Simulation summary

formula & case & functional & remark & decimal log of the ratio of uptake rates on oxidized W and on HfO$_{2}$ at 150 °C & decimal log of the ratio of uptake rates on oxidized W and on HfO$_{2}$ at 250 °C \\
\hline
a-WO$_{3}$ (4.1 OH/nm², model of W native oxide) vs. a-HfO$_{2}$ (6.7 OH/nm²) & initial uptake of tetrakis(dimethylamido)hafnium after the inhibitor butanethiol (100 Pa; a layer with a one-molecule gap in each cell wherever it stays), precursor supplied at 10 Pa & transition-state theory on r2SCAN+rVV10 (no better than guessing on published processes) & this method missed its lab check on sticking probabilities; first steps on ideal surfaces, not a film's selectivity; one patch of a glass that a learned potential made; this approach missed its lab check on selectivity; uptake on HfO2 is rough; uptake on oxidised W is rough & 0.0 & 0.2 \\